Computed values

| compound | system | functional | remark | Zn 2p XPS BE shift variability between sites where the probed atom is Zn (1 SD, n = 6) [eV] |
|---|---|---|---|---|
| amorphous In-Zn oxide (In:Zn = 5:1) | metal atom (of those within 4 Å) whose 1s level changes most at an O vacancy (charge +2) | r2SCAN ΔSCF | not checked against measurements; a learned potential made the glass; some sites include a lasting rearrangement of the glass | 0.19 |